When Ti2MoCN2 (I4mm) (P = 8 GPa) is calculated with HSE06, the V/N is 9.5 Å³/atom.

When TaW3S5Te3 (P3m1) (-2.25% isotropic strain within the (0001) plane) is calculated with r2SCAN+D3(BJ), the V/N is 20.1 Å³/atom.

We ran HSE12s on MnTiF6 (P-1) (-3% biaxial strain in the (010) plane, other dimensions held) (remark: doubtful) and found that its average electron effective mass is 6.41 mₑ.

When Ru3PtNi2 (Pmma) is calculated with PBEsol+DMFT, the largest persistent d-electron local moment in the paramagnet is 0.260 μB, the maximum equal-time d-shell moment is 1.598 μB and the ratio of the quasiparticle effective mass to the band mass is 1.357.

When Co4AgPd (P4/mmm) is calculated with mBEEF, the enthalpy of formation is 0.08 eV/atom.

We ran PBEsol on Na2ZrSeO6 (R-3) and found that its average electron effective mass is 0.52 mₑ.

When PtV2S6 (C2/m) (P = 6 GPa) is calculated with LDA, the calculated energy gap is 0.00 eV.

We ran MACE-MPA-0 (machine-learned potential) on In4GaP5 (R-3m) and found that its lowest zone-center optical phonon frequency (negative if imaginary) is 51.23 cm-1.